{"compound": "monoclinic PtCo2CuRuAl5", "space_group": "Cm", "system": "[010] axis strained uniaxially by -3%", "method": "SevenNet-l3i5 (machine-learned potential)", "elastic strain energy [meV atom⁻¹]": 5.725, "uniaxial stress σ (positive in tension) [GPa]": -4.190}
{"compound": "chalcopyrite zinc tin arsenide", "system": "[110] axis strained uniaxially by +1.6%", "method": "r²SCAN", "elastic strain energy [meV atom⁻¹]": 1.803, "uniaxial stress σ (positive in tension) [GPa]": 1.454}
{"compound": "Al2PAs", "space_group": "R3m", "system": "-0.8% biaxial strain in the (10-10) plane", "method": "PET-OMAD-S (machine-learned potential)", "elastic strain energy [meV atom⁻¹]": 1.339, "average in-plane stress (σ_xx + σ_yy)/2 (tensile > 0) [GPa]": -1.206}
{"compound": "cubic strontium aluminum niobate", "space_group": "Fm-3m", "system": "biaxial ε_∥ = +0.75%, (111) plane", "method": "PBEsol", "elastic strain energy [meV atom⁻¹]": 1.540, "average in-plane stress (σ_xx + σ_yy)/2 (tensile > 0) [GPa]": 2.783}